Relaxed structures from a DFT study of O on Si's site at the 90° Shockley partial in Si (Fd-3m)

They can include metastable forms and reference structures, such as a clean host or a free molecule. Learned potentials proposed many of the starting structures, and made any amorphous part.

The defect in the dipole's cell (OSi575), relaxed in r2SCAN:
576
Lattice="18.8602 -18.9094 0.0129 21.0645 18.9094 -0.0214 0 0 15.3992" pbc="T T T"
Si 19.628 -16.15 0.01
Si 21.818 -15.347 0.014
Si 21.732 -12.99 0.011
Si 17.271 -12.215 0.009
Si 23.918 -12.16 0.011
Si 10.545 -9.87 0.011
Si 17.254 -9.847 0.009
Si 23.9 -9.817 0.009
Si 19.482 -9.057 0.01
Si 19.524 -6.695 0.011
Si 26.137 -6.692 0.006
Si 8.258 -5.881 0.006
Si 15.072 -5.899 0.004
Si 21.755 -5.901 0.01
Si 28.351 -5.928 0.03
Si 28.407 -3.579 0.046
Si 15.174 -3.532 0.004
Si 21.871 -3.542 0.011
Si 3.675 -2.755 0.015
Si 17.451 -2.758 0.007
Si 24.11 -2.748 0.005
Si 17.752 -0.409 0.016
Si 1.069 0.396 0.02
Si 19.994 0.394 0
Si 20.263 2.744 0.009
Si 7.334 2.791 -0.001
Si 13.743 2.892 0.018
Si 22.511 3.543 0.011
Si 15.953 3.6 0.009
Si 29.346 5.843 0.029
Si 16.014 5.935 0.011
Si 22.616 5.902 0.006
Si 31.597 6.634 -0.006
Si 18.226 6.702 0.005
Si 24.858 6.682 0.01
Si 18.249 9.047 0.005
Si 24.89 9.049 0.003
Si 11.64 9.057 -0.007
Si 13.846 9.817 0.027
Si 20.454 9.846 -0.002
Si 27.123 9.837 0.012
Si 20.421 12.201 -0.007
Si 27.1 12.211 -0.002
Si 16.021 12.917 -0.013
Si 22.628 12.995 -0.009
Si 22.532 15.354 -0.014
Si 30.616 -2.831 0.142
Si 3.337 -0.397 0.075
Si 7.625 0.428 0.068
Si 29.29 3.444 0.059
Si 13.825 12.149 0.06
Si 13.353 0.609 0.265
Si 31.189 -0.677 0.915
Si 11.136 0.614 1.255
Si 33.387 -0.637 1.74
Si 11.723 -3.424 1.804
Si 10.575 2.865 1.759
Si 16.291 -16.157 1.92
Si 18.498 -15.353 1.931
Si 18.408 -12.995 1.931
Si 25.019 -12.958 1.921
Si 13.886 -12.261 1.931
Si 20.618 -12.202 1.932
Si 13.889 -9.866 1.925
Si 20.593 -9.845 1.931
Si 27.186 -9.818 1.909
Si 16.13 -9.065 1.936
Si 29.405 -9.096 1.929
Si 9.429 -9.04 1.938
Si 22.803 -9.044 1.935
Si 29.405 -6.775 1.94
Si 16.17 -6.688 1.939
Si 22.838 -6.693 1.935
Si 9.435 -6.635 1.926
Si 18.419 -5.909 1.937
Si 25.054 -5.909 1.931
Si 11.689 -5.824 1.866
Si 25.151 -3.557 1.936
Si 4.83 -3.53 1.943
Si 18.53 -3.545 1.941
Si 33.775 -2.932 1.933
Si 20.784 -2.753 1.933
Si 14.063 -2.702 1.908
Si 21.065 -0.402 1.919
Si 27.617 -0.428 1.921
Si 23.34 0.39 1.874
Si 37.632 0.386 1.856
Si 23.616 2.741 1.928
Si 4.067 2.762 1.928
Si 16.969 2.751 1.939
Si 32.712 3.375 1.924
Si 19.196 3.54 1.937
Si 25.902 3.496 1.931
Si 6.22 3.609 1.902
Si 12.71 3.726 1.923
Si 32.71 5.794 1.916
Si 19.298 5.894 1.931
Si 25.981 5.873 1.927
Si 12.732 6.033 1.932
Si 14.948 6.733 1.936
Si 21.52 6.695 1.93
Si 8.338 6.768 1.862
Si 28.26 9.042 1.938
Si 14.952 9.06 1.947
Si 21.554 9.055 1.926
Si 17.153 9.836 1.929
Si 23.778 9.848 1.925
Si 17.119 12.176 1.926
Si 23.753 12.213 1.92
Si 19.305 12.989 1.915
Si 25.976 13.014 1.922
Si 19.202 15.342 1.902
Si 21.386 16.145 1.903
Si 21.029 18.5 1.891
Si 31.593 -6.003 2.018
Si 27.367 -2.784 1.97
Si 7.055 -2.704 1.952
Si 14.537 -0.375 2.011
Si 4.47 0.416 1.993
Si 16.757 0.397 1.964
Si 30.369 2.642 2.027
Si 28.238 6.646 1.965
Si 31.583 -3.666 2.091
Si 6.785 -0.338 2.103
Si 29.794 0.343 2.407
Si 11.237 -0.342 3.464
Si 34.29 0.342 3.711
Si 9.463 3.683 3.694
Si 26.088 -9.07 3.841
Si 12.775 -9.031 3.842
Si 12.795 -6.631 3.822
Si 8.31 -3.385 3.85
Si 10.662 -2.648 3.752
Si 24.303 -0.404 3.843
Si 36.581 -0.419 3.787
Si 1.068 0.401 3.817
Si 26.519 0.371 3.811
Si 33.979 2.704 3.821
Si 13.684 2.779 3.829
Si 36.201 3.531 3.826
Si 9.446 6.007 3.764
Si 31.602 6.636 3.849
Si 24.871 6.687 3.848
Si 18.239 9.028 3.849
Si 24.907 9.064 3.845
Si 20.443 9.837 3.848
Si 20.411 12.194 3.84
Si 27.144 12.261 3.843
Si 22.616 12.989 3.839
Si 22.513 15.346 3.83
Si 18.113 16.141 3.835
Si 19.629 -16.148 3.856
Si 21.818 -15.344 3.862
Si 15.059 -13.012 3.851
Si 21.725 -12.993 3.858
Si 17.282 -12.215 3.856
Si 23.919 -12.195 3.855
Si 10.545 -9.869 3.858
Si 23.888 -9.852 3.856
Si 17.261 -9.85 3.856
Si 19.487 -9.061 3.857
Si 19.525 -6.701 3.858
Si 26.096 -6.742 3.855
Si 28.311 -6.038 3.861
Si 15.058 -5.871 3.862
Si 21.75 -5.905 3.859
Si 8.322 -5.8 3.86
Si 28.337 -3.729 3.875
Si 21.858 -3.55 3.857
Si 34.832 -3.634 3.884
Si 15.135 -3.494 3.869
Si 3.648 -2.76 3.854
Si 24.085 -2.759 3.857
Si 17.432 -2.745 3.869
Si 3.31 -0.402 3.852
Si 17.737 -0.396 3.926
Si 13.436 0.422 3.904
Si 20.013 0.392 3.88
Si 20.274 2.743 3.86
Si 26.982 2.702 3.887
Si 7.288 2.894 3.854
Si 15.902 3.547 3.859
Si 22.522 3.539 3.854
Si 29.349 5.829 3.912
Si 15.992 5.898 3.859
Si 22.626 5.903 3.851
Si 18.208 6.679 3.854
Si 11.639 6.77 3.853
Si 11.637 9.09 3.861
Si 13.854 9.816 3.876
Si 27.145 9.871 3.853
Si 13.841 12.141 3.907
Si 16.027 12.938 3.864
Si 30.468 -2.858 4.033
Si 29.317 3.43 3.977
Si 7.698 0.604 4.119
Si 29.89 -0.62 4.596
Si 9.903 0.606 5.121
Si 27.687 -0.612 5.573
Si 10.44 2.85 5.627
Si 11.714 -3.433 5.738
Si 33.417 -0.439 5.714
Si 37.712 0.399 5.697
Si 8.351 6.746 5.714
Si 21.107 18.51 5.736
Si 16.293 -16.154 5.778
Si 18.5 -15.356 5.785
Si 18.408 -12.997 5.785
Si 25.016 -12.945 5.794
Si 13.937 -12.205 5.777
Si 20.617 -12.208 5.786
Si 20.586 -9.852 5.785
Si 13.914 -9.829 5.766
Si 27.192 -9.83 5.762
Si 22.794 -9.061 5.781
Si 29.398 -9.068 5.796
Si 9.428 -9.043 5.784
Si 16.151 -9.047 5.779
Si 16.185 -6.68 5.778
Si 22.819 -6.715 5.786
Si 29.399 -6.746 5.806
Si 9.434 -6.641 5.782
Si 31.604 -6.005 5.843
Si 18.431 -5.905 5.783
Si 25.03 -5.945 5.781
Si 11.683 -5.83 5.761
Si 25.094 -3.611 5.788
Si 4.813 -3.541 5.772
Si 18.542 -3.547 5.783
Si 27.302 -2.899 5.782
Si 20.794 -2.752 5.786
Si 33.709 -2.803 5.776
Si 7.024 -2.705 5.765
Si 14.025 -2.697 5.819
Si 21.081 -0.403 5.804
Si 4.299 0.407 5.809
Si 23.322 0.402 5.796
Si 16.955 2.745 5.787
Si 4.066 2.773 5.776
Si 23.602 2.753 5.788
Si 19.19 3.531 5.781
Si 25.873 3.529 5.79
Si 32.854 3.511 5.779
Si 6.225 3.629 5.797
Si 12.655 3.58 5.755
Si 12.7 5.925 5.763
Si 19.295 5.889 5.777
Si 25.97 5.897 5.783
Si 32.78 5.885 5.769
Si 14.914 6.688 5.783
Si 21.52 6.687 5.775
Si 28.223 6.674 5.804
Si 14.937 9.027 5.794
Si 21.553 9.048 5.771
Si 28.254 9.06 5.782
Si 17.147 9.801 5.776
Si 23.776 9.839 5.769
Si 17.129 12.141 5.77
Si 23.747 12.204 5.762
Si 19.309 12.982 5.766
Si 25.966 13.006 5.762
Si 19.223 15.339 5.759
Si 21.406 16.147 5.76
Si 31.582 -3.681 5.896
Si 6.514 -0.371 5.874
Si 14.277 -0.336 5.949
Si 16.604 0.402 5.852
Si 30.632 2.687 5.885
Si 31.243 0.382 6.19
Si 9.807 -0.372 7.307
Si 10.409 -2.679 7.593
Si 36.731 -0.415 7.646
Si 26.803 0.336 7.594
Si 34.527 0.37 7.587
Si 9.458 3.673 7.587
Si 9.437 5.996 7.642
Si 19.63 -16.149 7.714
Si 21.819 -15.347 7.716
Si 15.067 -12.996 7.709
Si 21.732 -12.99 7.712
Si 17.288 -12.202 7.712
Si 23.918 -12.161 7.712
Si 10.548 -9.858 7.711
Si 17.262 -9.836 7.71
Si 23.898 -9.819 7.71
Si 19.488 -9.051 7.711
Si 12.786 -9.049 7.694
Si 26.106 -9.038 7.688
Si 12.818 -6.664 7.673
Si 19.525 -6.691 7.714
Si 26.132 -6.698 7.705
Si 8.258 -5.878 7.704
Si 15.075 -5.895 7.705
Si 21.754 -5.9 7.713
Si 28.346 -5.933 7.727
Si 28.397 -3.587 7.738
Si 34.821 -3.648 7.668
Si 8.184 -3.505 7.693
Si 15.177 -3.529 7.706
Si 21.864 -3.541 7.717
Si 3.678 -2.753 7.715
Si 17.454 -2.757 7.71
Si 24.1 -2.75 7.712
Si 17.758 -0.408 7.723
Si 24.479 -0.408 7.668
Si 1.078 0.399 7.726
Si 20.003 0.393 7.714
Si 20.262 2.744 7.711
Si 27.026 2.701 7.677
Si 34.01 2.705 7.705
Si 7.331 2.791 7.698
Si 13.742 2.891 7.717
Si 29.331 3.447 7.739
Si 22.508 3.543 7.711
Si 36.219 3.548 7.697
Si 15.952 3.6 7.708
Si 29.357 5.844 7.713
Si 16.013 5.935 7.709
Si 22.614 5.902 7.705
Si 11.642 6.737 7.684
Si 18.226 6.698 7.703
Si 24.855 6.685 7.705
Si 31.607 6.65 7.692
Si 18.251 9.042 7.702
Si 11.642 9.059 7.692
Si 24.888 9.052 7.699
Si 13.851 9.812 7.72
Si 20.455 9.845 7.697
Si 27.119 9.849 7.701
Si 13.835 12.142 7.748
Si 20.424 12.2 7.692
Si 27.097 12.22 7.691
Si 16.027 12.926 7.681
Si 22.63 12.996 7.691
Si 22.537 15.355 7.687
Si 18.111 16.129 7.678
Si 3.343 -0.395 7.777
Si 7.619 0.428 7.766
Si 30.609 -2.85 7.856
Si 13.351 0.608 7.964
Si 31.168 -0.606 8.361
Si 11.133 0.614 8.953
Si 33.369 -0.626 9.341
Si 11.722 -3.422 9.504
Si 10.574 2.865 9.458
Si 16.308 -16.151 9.639
Si 18.511 -15.347 9.641
Si 18.415 -12.99 9.636
Si 25.019 -12.959 9.622
Si 13.894 -12.252 9.632
Si 20.623 -12.198 9.635
Si 13.893 -9.859 9.626
Si 20.597 -9.841 9.633
Si 27.186 -9.82 9.609
Si 16.134 -9.061 9.637
Si 29.404 -9.097 9.629
Si 9.429 -9.033 9.636
Si 22.806 -9.04 9.636
Si 29.405 -6.776 9.638
Si 16.173 -6.684 9.641
Si 22.843 -6.689 9.636
Si 9.435 -6.63 9.625
Si 18.422 -5.905 9.641
Si 25.059 -5.904 9.631
Si 11.689 -5.82 9.566
Si 25.158 -3.551 9.637
Si 4.831 -3.53 9.645
Si 18.533 -3.542 9.646
Si 33.768 -2.917 9.61
Si 14.062 -2.701 9.609
Si 20.788 -2.75 9.642
Si 21.085 -0.4 9.636
Si 27.686 -0.426 9.633
Si 23.37 0.389 9.605
Si 37.695 0.397 9.606
Si 23.621 2.744 9.623
Si 4.067 2.762 9.631
Si 16.968 2.753 9.639
Si 32.729 3.394 9.621
Si 19.195 3.541 9.637
Si 25.905 3.501 9.616
Si 6.22 3.608 9.603
Si 12.709 3.726 9.621
Si 32.719 5.808 9.613
Si 19.297 5.895 9.631
Si 25.981 5.879 9.619
Si 12.732 6.033 9.631
Si 14.947 6.732 9.635
Si 21.52 6.695 9.629
Si 28.23 6.672 9.631
Si 8.338 6.767 9.563
Si 14.953 9.059 9.645
Si 21.555 9.055 9.625
Si 28.256 9.06 9.621
Si 17.156 9.83 9.623
Si 23.778 9.849 9.624
Si 17.125 12.169 9.615
Si 23.754 12.213 9.62
Si 19.311 12.982 9.616
Si 25.976 13.014 9.622
Si 19.214 15.333 9.604
Si 21.396 16.142 9.608
Si 21.07 18.5 9.62
Si 31.604 -6.033 9.708
Si 27.378 -2.78 9.665
Si 7.056 -2.703 9.653
Si 14.535 -0.374 9.711
Si 4.471 0.416 9.698
Si 16.755 0.398 9.666
Si 30.383 2.676 9.724
Si 31.6 -3.714 9.765
Si 6.785 -0.338 9.804
Si 29.894 0.36 10.045
Si 11.235 -0.342 11.162
Si 34.24 0.306 11.365
Si 9.464 3.681 11.394
Si 26.092 -9.064 11.542
Si 12.774 -9.029 11.542
Si 12.794 -6.629 11.522
Si 10.661 -2.648 11.452
Si 36.556 -0.431 11.479
Si 1.086 0.403 11.543
Si 33.956 2.676 11.521
Si 13.684 2.78 11.528
Si 36.182 3.52 11.532
Si 22.627 5.904 11.549
Si 9.446 6.006 11.464
Si 31.597 6.641 11.542
Si 24.871 6.689 11.544
Si 18.238 9.029 11.548
Si 24.907 9.065 11.544
Si 20.444 9.834 11.55
Si 20.413 12.19 11.543
Si 27.144 12.259 11.543
Si 16.029 12.922 11.548
Si 22.618 12.986 11.542
Si 22.516 15.342 11.535
Si 18.111 16.133 11.528
Si 19.635 -16.147 11.565
Si 21.823 -15.342 11.567
Si 15.049 -13.021 11.554
Si 21.729 -12.99 11.561
Si 17.276 -12.219 11.558
Si 23.922 -12.192 11.557
Si 10.545 -9.864 11.557
Si 17.259 -9.852 11.557
Si 23.892 -9.847 11.557
Si 19.487 -9.06 11.558
Si 19.53 -6.699 11.559
Si 26.106 -6.734 11.555
Si 28.32 -6.027 11.561
Si 15.058 -5.87 11.563
Si 21.758 -5.9 11.561
Si 8.322 -5.8 11.56
Si 28.353 -3.715 11.57
Si 34.834 -3.655 11.552
Si 15.134 -3.493 11.57
Si 21.874 -3.544 11.562
Si 8.31 -3.386 11.551
Si 3.651 -2.764 11.56
Si 17.43 -2.744 11.57
Si 24.107 -2.749 11.563
Si 3.322 -0.404 11.567
Si 17.735 -0.395 11.626
Si 24.389 -0.4 11.564
Si 13.433 0.423 11.602
Si 20.01 0.393 11.582
Si 26.644 0.365 11.555
Si 20.275 2.745 11.559
Si 26.979 2.72 11.573
Si 7.289 2.893 11.554
Si 15.901 3.549 11.559
Si 22.524 3.541 11.55
Si 29.269 3.512 11.621
Si 15.991 5.901 11.56
Si 29.33 5.888 11.578
Si 18.208 6.68 11.553
Si 11.639 6.768 11.553
Si 11.636 9.088 11.56
Si 13.855 9.808 11.578
Si 27.146 9.868 11.55
Si 13.842 12.13 11.608
Si 30.5 -2.89 11.684
Si 7.699 0.603 11.82
Si 30.232 -0.598 12.235
Si 9.904 0.606 12.822
O 31.591 -0.219 13.124
Si 33.227 -0.555 13.284
Si 27.939 -0.546 13.303
Si 10.441 2.85 13.327
Si 11.713 -3.434 13.438
Si 37.669 0.388 13.397
Si 8.352 6.746 13.414
Si 21.082 18.506 13.44
Si 16.279 -16.162 13.478
Si 18.49 -15.359 13.486
Si 18.404 -12.999 13.485
Si 25.018 -12.945 13.495
Si 13.906 -12.232 13.475
Si 20.616 -12.205 13.486
Si 13.9 -9.848 13.465
Si 20.591 -9.847 13.485
Si 27.192 -9.831 13.462
Si 16.14 -9.059 13.479
Si 29.397 -9.071 13.496
Si 9.426 -9.046 13.485
Si 22.802 -9.048 13.481
Si 16.18 -6.688 13.477
Si 22.839 -6.697 13.485
Si 29.396 -6.75 13.507
Si 9.433 -6.644 13.482
Si 31.599 -6.016 13.546
Si 18.427 -5.91 13.482
Si 25.056 -5.914 13.481
Si 11.682 -5.831 13.461
Si 25.151 -3.569 13.486
Si 4.815 -3.548 13.475
Si 18.542 -3.55 13.482
Si 33.725 -2.861 13.452
Si 20.795 -2.752 13.484
Si 27.373 -2.828 13.482
Si 7.025 -2.707 13.467
Si 14.022 -2.697 13.518
Si 21.088 -0.403 13.496
Si 4.31 0.408 13.517
Si 16.597 0.404 13.549
Si 23.334 0.401 13.483
Si 16.956 2.746 13.486
Si 4.071 2.773 13.479
Si 23.602 2.753 13.485
Si 30.469 2.801 13.525
Si 32.77 3.439 13.464
Si 19.191 3.535 13.48
Si 25.87 3.534 13.485
Si 6.229 3.629 13.498
Si 12.656 3.58 13.455
Si 32.741 5.838 13.462
Si 12.7 5.925 13.463
Si 19.295 5.893 13.478
Si 25.967 5.9 13.481
Si 14.913 6.689 13.486
Si 21.521 6.687 13.475
Si 28.22 6.675 13.506
Si 14.935 9.028 13.5
Si 21.554 9.047 13.472
Si 28.252 9.059 13.485
Si 17.145 9.803 13.475
Si 23.778 9.836 13.471
Si 17.124 12.142 13.468
Si 23.748 12.201 13.465
Si 19.305 12.98 13.467
Si 25.969 12.998 13.466
Si 19.213 15.337 13.458
Si 21.398 16.144 13.46
Si 31.584 -3.695 13.584
Si 6.521 -0.373 13.58
Si 14.272 -0.336 13.648
Si 9.812 -0.373 15.009
Si 34.311 0.317 15.221
Si 10.409 -2.681 15.294
Si 36.592 -0.423 15.297
Si 26.823 0.339 15.264
Si 9.46 3.674 15.287
Si 9.437 5.996 15.341
Si 15.044 -13.017 15.403
Si 12.78 -9.056 15.393
Si 26.108 -9.034 15.387
Si 12.815 -6.669 15.371
Si 34.812 -3.664 15.375
Si 8.185 -3.507 15.394
Si 24.487 -0.408 15.35
Si 27.002 2.703 15.384
Si 33.947 2.671 15.388
Si 36.172 3.521 15.385
Si 11.642 6.735 15.384
Si 18.091 16.133 15.371
